First-principles data

At the TASK level, TiIrZnAl intermetallic [F-43m, No. 216] shows a me* of 1.18 m_0.